When a C atom (bonded to 3 H and C; one of 2 alike) of intact adsorbed acetylacetone (enol) on dehydrated amorphous SiO2 with strained, exposed Si sites and 1.4 free OH/nm² (adsorption density 0.69 nm⁻²) is calculated with r2SCAN ΔSCF on r2SCAN+rVV10 geometries (remark: its lab check passed, but had no case like this; one small patch, and a learned potential made the glass; the surface is metastable, as it has a lower form; at best metastable, as a reacted form is lower), the core-level C 1s binding energy (from the vacuum level of the adsorbate-free surface, calibrated to one measured line) is 291.33 eV.
When a C atom (bonded to H, 2 C and Ru; one of 7 alike) of intact adsorbed Ru(EtCp)2 on p(2×2)-O/Ir(111) (0.25 ML, fcc hollow) (adsorption density 0.98 nm⁻²) is calculated with RPBE ΔSCF on r2SCAN+rVV10 geometries (remark: its lab check passed, but had no case like this; partly dissociated, with a bond stretched by over 18%; the hole is probably overscreened in this small cell), the core-level C 1s binding energy (from the Fermi level, calibrated to one measured line) is 285.06 eV.
We ran RPBE ΔSCF on r2SCAN+rVV10 geometries on a C atom (bonded to O and W, and to 3 Ru of the surface; one of 3 alike) of intact adsorbed W(CO)6 on Ru(0001), with a quarter layer of O in hcp hollows (2×2) (coverage 0.99 per nm²) (remark: its lab check passed, but had no case like this; at best metastable, as a reacted form is lower) and found that its core-level C 1s binding energy (from the Fermi level, calibrated to one measured line) is 285.35 eV.
We ran PBEsol ΔSCF on r2SCAN+rVV10 geometries on a C atom (bonded to 3 F and C) of intact adsorbed CF3COOH on bare α-Al2O3(0001) (coverage 0.73 per nm²) (remark: its lab check passed, but had no case like this; at best metastable, as a reacted form is lower; a bond of the surface opens; less sure, as electrons probably drifted into a level that the hole pulls down) and found that its core-level C 1s binding energy (from the vacuum level of the adsorbate-free surface, calibrated to one measured line) is 297.31 eV.
When a C atom (bonded to 3 H and C) of intact adsorbed Pt(MeCp)Me3 on pristine RuAl(110) (adsorption density 1.00 nm⁻²) is calculated with PBEsol ΔSCF on r2SCAN+rVV10 geometries (remark: its lab check passed, but had no case like this; partly dissociated, with a bond stretched by over 18%; at best metastable, as a reacted form is lower), the core-level C 1s binding energy (from the Fermi level, calibrated to one measured line) is 284.69 eV.
We ran PBEsol ΔSCF on r2SCAN+rVV10 geometries on a C atom (bonded to 2 H, O and C) of intact adsorbed EtOH on clean Si(100)-p(2×2) with buckled dimers (adsorption density 0.85 nm⁻²) (remark: less sure, as electrons probably drifted into a level that the hole pulls down) and found that its core-level C 1s binding energy (from the vacuum level of the adsorbate-free surface, calibrated to one measured line) is 292.16 eV.
We ran r2SCAN ΔSCF on r2SCAN+rVV10 geometries on a C atom (in C6H18N3Sn; bonded to 3 H and N; C-N 1.48 Å; one of 5 alike) of the adsorbed product of the step O-H* + Sn(NMe2)4 → O-Sn(NMe2)3* + HNMe2 on surface-hydroxylated m-HfO2(001) (7.6 OH_br/nm²) (adsorption density 0.95 nm⁻²) (remark: its lab check passed, but had no case like this; the product may have lower forms) and found that its core-level C 1s binding energy (from the vacuum level of the adsorbate-free surface, calibrated to one measured line) is 290.16 eV.
When a C atom (in CH3; bonded to 3 H, and to 3 Mo of the surface) of reacted SiMe3(NMe2) (split into C4H12NSi (on Mo) and CH3 (on Mo)) on pristine Mo(110) (adsorption density 0.89 nm⁻²) is calculated with RPBE ΔSCF on r2SCAN+rVV10 geometries (remark: its lab check passed, but had no case like this; other products may be lower), the core-level C 1s binding energy (from the Fermi level, calibrated to one measured line) is 284.30 eV.
We ran HSE06 ΔSCF on r2SCAN+rVV10 geometries on a C atom (in C5H5Mg; bonded to H and 2 C; one of 3 alike) of the adsorbed product of the step N-H* + MgCp2 → N-Mg(C5H5)* + CpH on (0001) face of beta-Si3N4 bearing 6.0 NH2 and 6.0 NH species per square nanometre (adsorption density 0.67 nm⁻²) (remark: its lab check passed, but had no case like this; the product may have lower forms) and found that its core-level C 1s binding energy (from the vacuum level of the adsorbate-free surface, calibrated to one measured line) is 287.67 eV.